Simulation summary

Calculations on ordered Hf$_2$In$_{2.5}$Al$_{0.5}$ in No. 83 with r2SCAN yield a DOS at the Fermi level of 0.47 per eV per atom.